Computed values

[MS0] CSe2 in Cmce (remark: doubtful: it includes the strain energy of another functional's geometry): total energy with respect to the Pbcn structure = -7.49 meV per atom